Q: What does HSE give for the Si-Mg pair (Si_C–Mg_Si) in 4H-SiC (P63mc) (4H polytype, charge +3, spin 1/2, on the quasi-cubic site of C and the quasi-cubic site of Si, about Cs symmetry, nucleus: C with 4 Si at 1.83 to 1.89 Å, 1.83 Å from the atom with the most spin, mean of 2 alike)?
A: The A(¹³C) principal value (smallest in magnitude) is 9.02 MHz, the intermediate-magnitude principal value of the ¹³C hyperfine tensor is 9.18 MHz, the A(¹³C) principal value (largest in magnitude) is 23.4 MHz and the core-polarization contribution to the ¹³C isotropic hyperfine coupling constant is -4.45 MHz.